According to DFT (LDA), MnTe (space group I-4m2) has a Debye temperature from elastic constants of 83.71 K. Experiment gives MnTe (hexagonal, P63/mmc) a Debye temperature of 160 K.
According to DFT-PBEsol, intermetallic Nb<sub>7</sub>Co<sub>6</sub> (space group R-3m) (+1% axial strain in the [0001] direction) has a cell length a of 4.898 Å, a unit-cell parameter c of 26.00 Å, a mass density of 9.258 g/cm^3, a mean nearest-neighbour (NN) spacing of 2.523 Å, a minimum distance from Nb to its nearest neighbors of 2.501 Å and a d<sub>max</sub> from Nb to its first coordination shell of 3.119 Å.
At the DFT-r2SCAN level, ilmenite MnNiO<sub>3</sub> (space group R-3) shows a net magnetization of 0.20 μB per atom. As measured, MnNiO3 (R-3) has a saturation moment per atom of 0.088 μB (298 K, room temperature, not ground state).
At the WC level, Cr<sub>2</sub>HfTiN<sub>4</sub> (chromium hafnium titanium nitride) (space group P2/m) ([100]–[010] shear strain: +3.6%) shows an average DOS within approximately ±0.2 eV of the Fermi level of 0.256 states/eV per atom, a spin polarization P close to the Fermi level of -67.52 % and a maximum spin magnetic moment on a single atom of 2.177 μ_B.